Simulation summary

## ZnGePAs (Cc, monoclinic)
DFT (r2SCAN) results
atomic volume: 21.2 Å³ per atom

## Sr3Ga2SnSi (Imm2), +0.75% shear strain between [001] and [100]
r2SCAN+rVV10+SOC results
near-Fermi-level density of states (DOS, window half-width ≈ 0.2 eV): 0.277 states/eV per atom
total energy per atom referenced to zero strain: 0.158 meV per atom
shear stress component: 0.235 GPa